## PtCu4Au [Pmmm]
r2SCAN results
Pt 5d partial density of states at the Fermi level per eV per Pt atom: 0.34
Cu 3d partial density of states at the Fermi level per eV per Cu atom: 0.12
Au 5d partial density of states at the Fermi level per eV per Au atom: 0.065

## La3CoBi [Pm-3m]
r2SCAN+rVV10 results
La 5d partial density of states at the Fermi level per eV per La atom: 0.70
La 4f partial density of states at the Fermi level per eV per La atom: 0.084
Co 3d partial density of states at the Fermi level per eV per Co atom: 0.26
Bi 6s partial density of states at the Fermi level per eV per Bi atom: 0.011
Bi 6p partial density of states at the Fermi level per eV per Bi atom: 0.085